First-principles data

tetragonal Zr2NbPd (P4/mmm, No. 123), (110)-oriented surface, 4.7 Å film
functional: r2SCAN+SOC
remark: doubtful: it includes the strain energy of another functional's geometry
surface energy: 1.74 J m⁻²

LaZnSi (P63/mmc), (11-20) surface, 8.3 Å film
functional: HSE12s
remark: doubtful: it includes the strain energy of another functional's geometry
surface energy: 1.34 J m⁻²

Co2Pt6Ni (Fmmm), (010) surface, 16.8 Å film
functional: GGA-PBEsol
surface energy: 1.99 J m⁻²

orthorhombic K2TiF5 (Immm, No. 71), (100)-oriented surface, 6.0 Å film
functional: r²SCAN
surface energy: 0.53 J m⁻²

tetragonal Ta3IrRh2 (P4/mmm, No. 123), (101)-oriented surface, 11.0 Å film
functional: GGA-PBEsol
surface energy: 2.97 J m⁻²

Heusler ZrNi2In (Fm-3m, No. 225), (110)-oriented surface, 6.6 Å film
functional: vdW-DF-C09
remark: doubtful: it includes the strain energy of another functional's geometry
surface energy: 2.05 J m⁻²

tetragonal VPd (P4/nmm, No. 129), (100)-oriented surface, 13.8 Å film
functional: PET-OMat-S (machine-learned potential)
surface energy: 1.92 J m⁻²

monoclinic Sc2Au2Zn3 (C2/m, No. 12), (100)-oriented surface, 13.2 Å film
functional: HSE
remark: doubtful: it includes the strain energy of another functional's geometry
surface energy: 1.37 J m⁻²

Nb3In (P4/mmm), (110) surface, 12.0 Å film
functional: LDA
remark: doubtful: it includes the strain energy of another functional's geometry
surface energy: 2.09 J m⁻²

Au3Ge2 (P-1), (010) surface, 5.3 Å film
functional: PET-OMat-S (machine-learned potential)
surface energy: 0.44 J m⁻²

hexagonal NiWP2 (P6_3/mmc, No. 194), (10-10)-oriented surface, 5.7 Å film
functional: HSEsol
remark: doubtful: it includes the strain energy of another functional's geometry
surface energy: 2.15 J m⁻²

rhombohedral Ti3N (R-3c, No. 167), (10-10)-oriented surface, 7.3 Å film
functional: LDA
remark: doubtful: it includes the strain energy of another functional's geometry
surface energy: 2.72 J m⁻²

triclinic Mg2Pt3Pd8 (P-1, No. 2), (010)-oriented surface, 5.9 Å film
functional: rev-vdW-DF2
remark: doubtful: it includes the strain energy of another functional's geometry
surface energy: 1.86 J m⁻²

orthorhombic Au5Ag6Sn (Immm, No. 71), (001)-oriented surface, 6.1 Å film
functional: HSE
remark: doubtful: it includes the strain energy of another functional's geometry
surface energy: 0.95 J m⁻²

Zr4AuIn3 (P4/mmm), (110) surface, 4.4 Å film
functional: PET-OMAD-S (machine-learned potential)
surface energy: 1.38 J m⁻²

tetragonal MgCdSSe (P4/mmm, No. 123), (110)-oriented surface, 13.6 Å film
functional: PBEsol+D3(BJ)
remark: doubtful: it includes the strain energy of another functional's geometry
surface energy: 0.71 J m⁻²

orthorhombic ScPdP (Pnma, No. 62), (001)-oriented surface, 14.9 Å film
functional: MACE-MPA-0 (machine-learned potential)
surface energy: 1.63 J m⁻²

ZnTiO3 (Cmc21), (010) surface, 13.7 Å film
functional: r2SCAN+rVV10
surface energy: 0.83 J m⁻²

orthorhombic NiCuAl (Cmcm, No. 63), (010)-oriented surface, 11.7 Å film
functional: r²SCAN
surface energy: 2.12 J m⁻²

orthorhombic Pu (Fddd, No. 70), (010)-oriented surface, 9.7 Å film
functional: MS-B86bl
remark: doubtful: it includes the strain energy of another functional's geometry
surface energy: 2.34 J m⁻²

hexagonal KScO2 (P6_3/mmc, No. 194), (11-20)-oriented surface, 6.4 Å film
functional: HSE12
remark: doubtful: it includes the strain energy of another functional's geometry
surface energy: 0.95 J m⁻²

LiCaCoH6 (F-43m), (110) surface, 9.4 Å film
functional: MACE-MPA-0+D3(BJ) (machine-learned potential)
surface energy: 0.86 J m⁻²

orthorhombic YTaN2O (Pmc2_1, No. 26), (110)-oriented surface, 9.0 Å film
functional: GGA-PBEsol
surface energy: 2.00 J m⁻²

orthorhombic NbNiGe (Pnma, No. 62), (100)-oriented surface, 12.5 Å film
functional: GGA-PBEsol
surface energy: 2.85 J m⁻²